{"formula": "orthorhombic In3SbTe2", "sg": "Immm, orthorhombic", "case": "neutral tellurium vacancy", "xc": "r2SCAN+rVV10", "change in total cell magnetization due to one vacancy [μB]": 0.00}
{"formula": "monoclinic La2FeGaO6", "sg": "P21/c, monoclinic", "case": "neutral oxygen vacancy", "xc": "r2SCAN", "change in total cell magnetization due to one vacancy [μB]": 0.87}